{"formula": "ruthenium monosilicide (RuSi)", "sg": "Pm-3m, No. 221", "case": "free-standing (100) slab, 0.73 nm thick,, 5-layer slab, Si-terminated on both sides", "xc": "PBEsol on rescaled r2SCAN geometries", "remark": "this method missed its lab check on elements' work functions", "work function [eV]": 5.13}
{"formula": "one Sb atom on free-standing monolayer 1H-TaS2 with one S vacancy in the upper face", "xc": "rev-vdW-DF2", "remark": "not checked against measurements", "crossing barrier from the upper face to the lower face, with the landed adatom as initial state [eV]": 3.98, "out-of-plane diffusion barrier across the sheet from the bottom side, from the landing site [eV]": 2.88}
{"formula": "vacuum-separated Hf0.5Zr0.5O2 (111) slab containing 5 cation planes and constructed from the nonpolar orthorhombic structure (space group Pbcn)", "case": "Miller indices referred to a 4.9 × 5.7 × 5.2 Å cell, alternating Hf and Zr planes, under +1.5% biaxial strain, clean surfaces", "xc": "r2SCAN+rVV10", "remark": "not checked against measurements", "average Bader charge per cation in cation layer 1 from the higher-E_vac surface [e]": 2.62, "average Bader charge per cation in cation layer 2 from the higher-E_vac surface [e]": 2.68, "average Bader charge per cation in cation layer 3 from the higher-E_vac surface [e]": 2.68, "average Bader charge per cation in cation layer 4 from the higher-E_vac surface [e]": 2.68, "average Bader charge per cation in cation layer 5 from the higher-E_vac surface [e]": 2.62}
{"formula": "silicon (100) surface in the 2×1 reconstruction with one chlorine atom bonded to each dimer atom", "xc": "PBEsol ΔSCF on r2SCAN+rVV10 geometries", "Si 2p3/2 binding energy (interior line, about 6 Å deep, referenced to the vacuum level, calibrated to one measured line) [eV]": 105.01}
{"formula": "titanium disilicide (TiSi2)", "sg": "Fddd, No. 70", "case": "C54 phase, b < a < c, (011)[0-11] shear, all other stress components relaxed", "xc": "DFT (r2SCAN)", "length of the most stretched Si–Si bond at 0% shear strain [Å]": 2.519, "length of the most stretched Si–Si bond at 1.4% shear strain [Å]": 2.529, "length of the most stretched Si–Si bond at 3.5% shear strain [Å]": 2.545, "length of the most stretched Si–Si bond at 7% shear strain [Å]": 2.578, "length of the most stretched Si–Si bond at 10.5% shear strain [Å]": 2.617, "length of the most stretched Si–Si bond at 14% shear strain [Å]": 2.662}
{"formula": "Hf0.5Zr0.5O2 in the monoclinic P21/c phase with cation-site fractions of 6.25% Al and 3.12% Si and a compensating O-site vacancy fraction of 1.56%", "case": "fully relaxed, single Zr15Hf14Al2SiO63 SQS", "xc": "r2SCAN+rVV10", "density [g/cm³]": 7.484, "ω_eff of the polar phonons [cm-1]": 349}
{"formula": "H interstitial near the amorphous Al2O3/amorphous SiO2 interface", "case": "depth of 0.3 Å in amorphous SiO2 from interface 2, 1 O neighbor(s) in charge state +1, 1 Al neighbor(s) in charge state -1, EF = E_VBM of a-Al2O3, referenced to molecular H2", "xc": "HISS", "remark": "one site in one model; its depth differs with its charge; not checked against measurements", "E_form(q = +1) [eV]": -3.57, "E_form(q = -1) [eV]": 5.57}
{"formula": "low-density a-InGaZnO4 model with ρ = 5.24 g·cm⁻³", "case": "Ga atom (bonded to 4 O; 2.60 Å from the defect) at an O vacancy (charge +2; the missing O was bonded to 2 Ga and 2 Zn; nearest metals Zn at 1.8 Å, Zn at 2.5 Å, Ga at 2.5 Å, Ga at 2.6 Å and Zn at 3.5 Å)", "xc": "HSE06 on r2SCAN geometries", "remark": "such values missed their lab check; a learned potential made the glass; includes a lasting rearrangement of the glass", "⁷¹Ga quadrupolar coupling constant C_Q [MHz]": -11.8}